Computed values

RhSiAsP (space group P2₁, #4); DFT (r2SCAN); calculated least direct gap: 0.66 eV
HgGa₂O₄ (space group C2/m, #12); DFT (r2SCAN); volume: 12.0 Å³/atom